- PtNi5(110) slab in P4/mmm, tetragonal, film thickness 5.5 Å: r2SCAN electron work function 5.11 eV
- CaRuP, (100) slab, slab thickness of about 12 Å, indexed in the ordered cell, Ca atoms nearest the surface replaced with La: PBEsol electron work function 2.88 eV
- BaCu2Al, (10-10) slab, slab thickness of about 7 Å, indexed in the ordered cell, Cu atoms nearest the surface replaced with Co: PBEsol electron work function 3.07 eV
- Mg2LaZn2Sn2(11-20) slab in R-3m, rhombohedral, film thickness 7.0 Å: r2SCAN electron work function 3.73 eV